First-principles data

non-crystalline SnO2, reaction Sn-O + H2O → Sn-OH + H-O of one molecule with one Sn-O bond, a single typical 2.05 Å bond between the attacked Sn (bound to 6 O) and the leaving O (bound to 3 Sn, angles to the bond 102° and 130°) / PBE0-D3(BJ) on r2SCAN+rVV10 geometries (remark: barely checked against measurements; a learned potential made the glass; other bonds change too; probably about 0.2 eV too low, to judge by coupled cluster on molecules; the search is unsure in glasses with a metal; the attacked bond doesn't fully break; includes a lasting rearrangement of the glass) / transition-state energy relative to the gas-phase molecule and pristine glass 1.26 eV